Calculated properties

Q: What does GFN1-xTB (tight binding) give for Be2TeSe [Cm]?
A: The E_mix (ref. BeSe and BeTe, both F-43m) is 36.06 meV/atom.